DFT results

Task: estimate the r2SCAN+U+rVV10 result for Mo2 O6 Sn1 (Pmn2₁).
Answer: E_f -2.04 eV/atom

Q: What does r2SCAN+DMFT at 600 K with a fixed double counting give for C1 Fe1 Sc1 (P4₂/mmc) (double counting: fixed, bands: r2scan, kelvin: 600)?
A: The magnetic-ion share of the DMFT DOS at the gap edge where that share is smaller (0 if gapless or if a wide band sets the gap) is 0.00 %.

Task: estimate the r2SCAN+rVV10 result for the Hg1 Se5 Zn4 (301) surface (P2₁).
Answer: γ_surf 0.45 J/m^2

Task: estimate the r2SCAN+rVV10 result for Bi4 Ca1 Fr4 Sr3 (Pm).
Answer: energy relative to the most stable decomposition products 32 meV atom⁻¹